The reaction Mg(C5H5)2(g) + NH2* → NH(MgC5H5)* + C5H6(g) (exchange with a surface group; the two bonds swap partners) at a surface Ga atom on Al0.25Ga0.75N(0001) with H background coverage around the reaction site (H on three top atoms in four, a neighbouring Ga bears H, 1.04 nm² cell) was studied in r2SCAN+rVV10 (remark: one random arrangement of the alloy; the saddle covers only a later part of the step; the surface rearranged as it relaxed), where its Bader atomic charge Q(N) of the reacting atom in the transition-state structure equals -1.57 e, its Bader atomic charge Q(H) of the reacting atom in the transition-state structure equals 0.27 e and its Bader atomic charge Q(Mg) of the reacting atom in the transition-state structure equals 1.71 e. The reaction N-H* + Hf(MeCp)2Me2 → N-Hf(MeCp)2Me* + CH4 (Hf(MeCp)2Me2 = dimethylbis(methylcyclopentadienyl)hafnium) at a full inhibitor layer of acetylacetone (enol) (bound by Hacac + NH2* → C5H7O2* + NH3; 3.4 per nm²), less one molecule per cell, on a-Si3N4 with 4.3 NH2/nm² and 4.3 NH/nm² (1.16 nm² cell) was studied in r2SCAN+rVV10 (remark: one patch of a glass that a learned potential made; the slab has a lower form), where its Bader atomic charge of the N atom taking part in the reaction, at the transition state equals -1.71 e, its Bader atomic charge of the H atom taking part in the reaction, at the transition state equals 0.34 e, its Bader atomic charge of the Hf atom taking part in the reaction, at the transition state equals 2.17 e and its Bader atomic charge of the C atom taking part in the reaction, at the transition state equals -0.43 e. Within r2SCAN+rVV10, the etch step *GaF + HF(g) → *GaF-F + H (on 1 N) (HF splitting its H-F bond) on GaN(0001), with three F for every four top Ga atoms (at a site where one N atom starts bonded to Ga at 1.95, Ga at 1.95, Ga at 1.95, Ga at 1.97 Å, 1.05 nm² cell) (remark: the polar slab has an unscreened field; the saddle covers only a later part of the step) is found to have a q_TS(N) of the reacting atom (Bader) of -1.68 e, a q_TS(Ga) of the reacting atom (Bader) of 1.81 e, a q_TS(F) of the reacting atom (Bader) of -0.71 e and a q_TS(H) of the reacting atom (Bader) of 0.60 e. The reaction SiH4(g) → SiH3* + H* (dissociative adsorption; SiH3 goes to the N atom and H to the Al atom) at two bonded surface atoms (bare Al and bare N) on AlN(11-20) clean surface (1.07 nm² cell) was studied in r2SCAN+rVV10, where its Bader atomic charge Q(N) of the reacting atom in the transition-state structure equals -2.46 e, its Bader atomic charge Q(Al) of the reacting atom in the transition-state structure equals 2.43 e, its Bader atomic charge Q(Si) of the reacting atom in the transition-state structure equals 2.86 e and its Bader atomic charge Q(H) of the reacting atom in the transition-state structure equals -0.71 e.